formula  system  method  remark  C_Q(⁷¹Ga) [MHz]  electric-field-gradient (EFG) asymmetry η
amorphous InGaZnO4 (cooled at 270 K/ps)  Ga atom (with a share of the trapped electrons; neighbours O at 1.90, 1.95 and 1.95 Å; nearest metal In at 2.92 Å; 1.5 Å from the defect) at an O vacancy (charge 0; the missing O was bonded to 1 In, 1 Ga and 2 Zn; nearest metals Ga at 1.5 Å, In at 1.9 Å, Zn at 2.2 Å, Zn at 2.5 Å and In at 3.5 Å)  HSE06 on r2SCAN geometries  such values missed their lab check; a learned potential made the glass  13.3  0.53